Computed values

When a vanadium-on-niobium substitution in calcium pyroniobate [P2_1, monoclinic] is calculated with the study of a defect (r²SCAN, along one configuration coordinate), the defect emission linewidth (FWHM) at T = 300 K is 0.88 eV and the total Huang-Rhys (HR) factor of the defect centre is 23.7.
We ran the study of a defect (r²SCAN, along one configuration coordinate) on a chromium-on-gallium substitution (Cr_{Ga}) in ordered Ga0.25Al0.75N [Pm, monoclinic] and found that its defect emission linewidth (FWHM) at T = 300 K is 0.60 eV and its total Huang-Rhys (HR) factor of the defect centre is 9.0.
We ran the study of a defect (r²SCAN, along one configuration coordinate) on Co on Ga's site in Ag2Ga2SeS3 [C2] and found that its defect emission linewidth (FWHM) at T = 300 K is 0.20 eV.
When a vanadium-on-silicon substitution in silica [Ibam, orthorhombic] is calculated with the study of a defect (r²SCAN, along one configuration coordinate), the defect emission linewidth (FWHM) at T = 300 K is 0.86 eV and the total Huang-Rhys (HR) factor of the defect centre is 9.2.
When a chromium-on-silicon substitution (Cr_{Si}) in ZnCu2SiTe3S [Cm, monoclinic] is calculated with the study of a defect (r²SCAN, along one configuration coordinate), the defect emission linewidth (FWHM) at T = 300 K is 0.17 eV.
We ran the study of a defect (r²SCAN, along one configuration coordinate) on Bi on Ti's site in BaSr3Ti4O12 [I4mm] and found that its defect emission linewidth (FWHM) at T = 300 K is 0.63 eV and its total Huang-Rhys (HR) factor of the defect centre is 9.6.
We ran the study of a defect (r²SCAN+rVV10, along one configuration coordinate) on an oxygen-on-fluorine substitution (O_{F}) in trithiazyl trifluoride [R-3, rhombohedral] and found that its defect emission linewidth (FWHM) at T = 300 K is 0.69 eV and its total Huang-Rhys (HR) factor of the defect centre is 10.8.
We ran the study of a defect (r²SCAN, along one configuration coordinate) on a silver-on-magnesium substitution (Ag_{Mg}) in zincblende magnesium sulfide and found that its defect emission linewidth (FWHM) at T = 300 K is 0.37 eV and its total Huang-Rhys (HR) factor of the defect centre is 9.5.